Calculations on a vacancy of O in cubic Sc2O3 [Ia-3] (charge 0) with r2SCAN (remark: such values missed their lab check, which had only other elements) yield an initial-state Sc 2p core-level binding-energy shift relative to the perfect crystal (single atom 2.1 Å from the defect center, lower value of the 2 inequivalent sites at that distance) of -0.18 eV, a Sc 2p BE(defective) − BE(pristine), initial state only, single atom, higher-valued of 2 kinds of site at 2.1 Å from the defect centre of -0.09 eV and an initial-state chemical shift of the Sc 2p binding energy with respect to the defect-free host, averaged over 2 atoms located 2.2 Å from the center of the defect of -0.32 eV.